transition-state theory on rev-vdW-DF2//r2SCAN+rVV10 gives the reaction MoCl5 → MoCl4* + Cl* at a full inhibitor layer of trimethoxy(propyl)silane (bound by Si(nPr)(OMe)3 + H* → SiC5H13O2* + CH4O; 2.5 per nm²) on a-HfO2 slab with 6.7 surface OH per nm² (10 Pa gas pressure, 1.19 nm² cell) (remark: not checked against measurements; a product has no bond to the surface, and might desorb; a surface atom is drawn up, over an unknown barrier; from a constrained structure, not a true saddle; one patch of a glass that a learned potential made; with estimated vibrations) a common logarithm of the net per-site reaction rate in s⁻¹ at 250 °C, competition from other reactions ignored of -13.3, a common logarithm of the net per-site reaction rate in s⁻¹ at 400 °C, competition from other reactions ignored of -10.8 and a common logarithm of the net per-site reaction rate in s⁻¹ at 550 °C, competition from other reactions ignored of -9.2.